First-principles data

Task: estimate the r2SCAN result for Nb3Co3Ni5 (space group Cm) (remark: doubtful: it includes the strain energy of another functional's geometry).
Answer: energy of mixing from Nb3Co8 and Nb3Ni8 in the C2/m structure 22.32 meV/atom